formula & case & theory & remark & vertical CTL (-1 → 0) referenced to the VBM of a-InGaZn₄O₇ [eV] & energy gained by relaxing the defect in charge state 0 from the geometry of charge state -1 [eV] & configuration-coordinate difference ΔQ between the 0 and -1 charge states [amu^½ Å] \\
\hline
near-interface N_O in an a-Al₂O₃/a-InGaZn₄O₇ stack & 5.2 Å into the amorphous Al2O3 from interface 1, at a site bonded to 3 Al & hybrid DFT (HSE06) & one site in one model; a metastable level; this method missed its lab check; includes rebonding & 0.14 & 1.90 & 4.7 \\